Calculated properties

formula & system & functional & remark & Al-C bond distance [Å] & shortest Al(adsorbate)–O(surface) bond length [Å] & longest Al–O(surf) bond length [Å] & vertical position with respect to the top non-H surface atom prior to adsorption [Å] \\
\hline
surface-hydroxylated m-ZrO$_{2}$(001) (7.5 OH_br/nm²) & Al atom (in C4H10Al; bonded to 2 C, and to 2 O of the surface) of the adsorbed product of the step O-H* + AlEt3 → O-AlEt2* + C2H6, coverage 0.93 per nm² & r²SCAN+rVV10 & the product may have lower forms & 1.98 & 1.80 & 1.86 & 1.1 \\